DFT results

According to PBE, O replacing N ($\mathrm{O_{N}}$) in NbTa$_2$N$_3$ (space group P$\bar{6}$, hexagonal) (1 in 18) has a substitution energy of -0.78 eV.